Computed values

r2SCAN meta-GGA run on a-InZnO (In:Zn = 1:5), Zn atom (bonded to 4 O; 3.96 Å from the defect) at an O vacancy (charge +2; the missing O was bonded to 1 In and 2 Zn; nearest metals In at 2.1 Å, Zn at 2.3 Å, Zn at 2.4 Å, Zn at 3.1 Å and Zn at 3.1 Å) (remark: not checked against measurements; a learned potential made the glass; without the cell's charged background, about 0.2 eV higher per unit of positive charge; with the core hole its sign may differ) finished: Zn 1s BE shift (initial state only) vs. mean Zn BE of the defect-free film = -0.04 eV, initial-state ΔBE(Zn 1s) vs. the same atom without the defect = 0.08 eV
r2SCAN meta-GGA run on a-GaZnO (Ga:Zn = 1:5), Zn atom (bonded to 4 O; 3.31 Å from the defect) at an O vacancy with one H 2.1 Å away (charge -1; as H on metal; the missing O was bonded to 1 Ga and 2 Zn; the metals nearest to the vacant site are Ga at 1.4 Å, Zn at 1.7 Å, Zn at 1.7 Å, Zn at 2.9 Å and Ga at 3.2 Å) (remark: not checked against measurements; a learned potential made the glass; metals trap two of the electrons, and in HSE06 such forms are almost never as stable as charge +1; without the cell's charged background, about 0.2 eV higher per unit of positive charge; with the core hole its sign may differ) finished: Zn 1s BE shift (initial state only) vs. mean Zn BE of the defect-free film = -0.30 eV, initial-state ΔBE(Zn 1s) vs. the same atom without the defect = -0.08 eV
r2SCAN meta-GGA run on a-InZnO (In:Zn = 1:1), Zn atom (bonded to 4 O; 3.49 Å from the defect) at an O vacancy (charge +2; the missing O was bonded to 2 In and 2 Zn; nearest metals Zn at 2.4 Å, In at 2.5 Å, Zn at 2.7 Å, In at 2.8 Å and Zn at 2.9 Å) (remark: not checked against measurements; a learned potential made the glass; without the cell's charged background, about 0.2 eV higher per unit of positive charge; with the core hole its sign may differ) finished: Zn 1s BE shift (initial state only) vs. mean Zn BE of the defect-free film = -0.17 eV, initial-state ΔBE(Zn 1s) vs. the same atom without the defect = 0.32 eV
r2SCAN meta-GGA run on amorphous In-Ga-Zn oxide (In:Ga:Zn = 1:2:1), Zn atom (bonded to 5 O; to 4 O without the defect; 2.63 Å from the defect) at interstitial H (charge +1; as a hydroxyl; nearest metals Ga at 2.4 Å, Ga at 2.4 Å, Zn at 2.6 Å, Zn at 2.7 Å and In at 2.8 Å) (remark: not checked against measurements; a learned potential made the glass; without the cell's charged background, about 0.2 eV higher per unit of positive charge; with the core hole its sign may differ) finished: Zn 1s BE shift (initial state only) vs. mean Zn BE of the defect-free film = 0.02 eV, initial-state ΔBE(Zn 1s) vs. the same atom without the defect = 0.06 eV